DFT results

monoclinic As (C2/m) / r2SCAN+D3(BJ) / density: 5.729 g/cm^3 / average nearest-neighbour interatomic distance: 2.512 Å / lattice constant a: 6.491 Å / unit-cell parameter b: 3.755 Å / unit-cell edge length c: 4.168 Å / conventional unit cell angle β: 121.2 degrees; vs experimental value: As (phase not stated): density 5.72 g/cm³ (293 K, one allotrope, not named)
MgHg3SSe3 (P3m1) / WC (remark: doubtful: it includes the strain energy of another functional's geometry) / enthalpy of formation: -0.46 eV atom⁻¹
orthorhombic SrRu2Ga5 (Immm) / HISS / electronic DOS in a window of about ±0.2 eV centered on the Fermi energy: 0.396 states/eV per atom
SnZnSe2 (P63mc) / rev-vdW-DF2 / mean atomic volume: 28.0 Å^3/atom
monoclinic PbGe3SSe3 (Cm), -2.25% strain along [010], no Poisson relaxation / HSE06 / average nearest-neighbour interatomic distance: 2.622 Å / shortest Se–neighbor distance in the first coordination shell: 2.563 Å / maximum first-shell Se–neighbour separation r_max: 3.440 Å
trigonal SnZnSSe (P3m1), +3% biaxial strain in (0001), no Poisson relaxation / GW (G₀W₀@PBEsol) / computed minimum direct energy gap: 1.227 eV
trigonal Ge3SSe3Te2 (P3m1), -3.6% (0001) biaxial strain / optB88-vdW / computed bandgap energy: 0.00 eV
orthorhombic Sc2Ir2Zn (Immm) / PBEsol / mean atomic volume: 17.2 Å^3/atom
Ta4NbC5 (I4/m) / SevenNet-l3i5 (machine-learned potential) (remark: without LO-TO splitting) / top zone-centre optical mode: 607 cm^-1
La5Si4 (C2/m) / BEEF-vdW / electronic DOS in a window of about ±0.2 eV centered on the Fermi energy: 0.892 states/eV per atom
Na2Bi2O2SSe (P4mm) / rev-vdW-DF2 (remark: without LO-TO splitting) / top zone-centre optical mode: 429 cm^-1
Hf3ScAs2 (P-4m2) / PBEsol / enthalpy of formation: -0.78 eV atom⁻¹
monoclinic ordered RbTe0.75Se0.25 (Pm), +1.5% (001) biaxial strain / PBEsol / mean atomic volume: 37.4 Å^3/atom
Ba5SrLa2Cd8 (I4/mmm) / HSE06 / mean atomic volume: 36.0 Å^3/atom
trigonal W2Re2S5Te3 (P3m1), -2% (0001) biaxial strain / WC / electronic DOS in a window of about ±0.4 eV centered on the Fermi energy: 0.314 states/eV per atom
Pt3CuAl4 (Pmmm) / HSE06 (remark: doubtful: it includes the strain energy of another functional's geometry) / enthalpy of formation: -0.92 eV atom⁻¹
WGeO4 (P4/mmm), at 12 GPa / r2SCAN / mean atomic volume: 9.2 Å^3/atom
rhombohedral TiMo2Ni (R-3m) / PBEsol / mean atomic volume: 14.4 Å^3/atom
trigonal Hf3SSeTe4 (P3m1), -0.8% (0001) biaxial strain / rev-vdW-DF2 / mean atomic volume: 27.4 Å^3/atom
γ-MgH2, ε_[010] = +0.8%, uniaxial / MACE-MPA-0 (machine-learned potential) / ΔE vs. the undeformed cell: 0.140 meV/atom / uniaxial stress (+ tensile, − compressive): 0.552 GPa
orthorhombic Sr2HgPAs (Cmc2_1) / SevenNet-0 (machine-learned potential) (remark: doubtful: it relaxed to a cell whose proportions differ from the given one's by over 8%; without LO-TO splitting) / top zone-centre optical mode: 234 cm^-1
orthorhombic Hf7NbC2N2 (Pmm2) / r2SCAN / density: 12.46 g/cm^3 / average nearest-neighbour interatomic distance: 2.229 Å / lattice constant a: 3.263 Å / unit-cell parameter b: 7.594 Å / unit-cell edge length c: 7.496 Å / average distance from the Nb site to its 3 nearest neighbors: 2.210 Å
rhombohedral Co2AgGe4 (R-3m) / PBEsol / mean atomic volume: 15.3 Å^3/atom
W3MoS8 (Imm2), -3% biaxial strain in the (010) plane / SevenNet-0+D3(BJ) (machine-learned potential) / ΔE vs. the undeformed cell: 29.81 meV/atom / half-trace of the in-plane stress tensor (compression negative): -9.719 GPa